DFT results

Compound	Symmetry	System	expt.	Method	Remark	Result
Ag3Tl2BiO6	C2/m	-	-	GGA-PBEsol	-	CBM effective mass 1.01 m_e
SnO2	Cc	-	SnO2 (phase not stated): band gap 3.5 eV (before swift heavy ion irradiation)	HSE	-	calculated electronic band gap 4.02 eV
SrCuP	P63/mmc	-	-	PBEsol+D3(BJ)	-	volume 19.3 Å3/atom
In2AlGaS4	P1	-	-	GGA-PBEsol	-	frequency of the lowest Γ-point optical mode (negative values denote imaginary frequencies) 14.70 1/cm; average ε_∞ 9.524; orientationally averaged refractive index in the long-wavelength limit 3.086
Ag2AuTlTiTe4	P-42m	-	-	optB88-vdW	-	CBM effective mass 1.21 m_e
KZnAuSe2	Cmme	-	-	MS1	-	calculated electronic band gap 1.53 eV
Ba2BiSbO6	R-3	-	-	LDA	-	ΔE_f -2.37 eV per atom
LaIr2B2N	I4/mmm	-	-	BLYP	doubtful: it includes the strain energy of another functional's geometry	ΔE_f -1.02 eV per atom
AgGaSiSe4	I-4	using the AgInSiSe4 cell parameters	unstrained AgGaSiSe4 (orthorhombic): band gap 2.63 eV	MS1	-	calculated electronic band gap 1.79 eV
BeZnS2	Pmn21	-	-	PET-MAD-S 1.6 (machine-learned potential)	without LO-TO splitting	top zone-centre optical mode 588 1/cm
Li2YScSeS3	Pm	-	-	GGA-PBEsol	-	frequency of the lowest Γ-point optical mode (negative values denote imaginary frequencies) 81.12 1/cm; average ε_∞ 7.003; orientationally averaged refractive index in the long-wavelength limit 2.646
ZnAl6SiN8	P-42m	-	-	PET-MAD-S 1.6 (machine-learned potential)	-	C44 185.6 GPa; ν (Hill average) 0.228; v_L (polycrystal) 10.03 km/s; isotropic aggregate V_S 5.954 km/s; elastic Debye temperature θ_D 898.7 K
Mo3Rh	Immm	-	-	HSE	-	volume 15.0 Å3/atom
Hf3C2	P-3m1	-	-	GGA-PBEsol	-	volume 14.6 Å3/atom
Li2ScO2F	P-3m1	-	-	LDA	-	ΔE_f -3.23 eV per atom
K2CdSnS4	C2	-	-	SG4	-	calculated smallest valence-to-conduction band gap at the same k-point 1.962 eV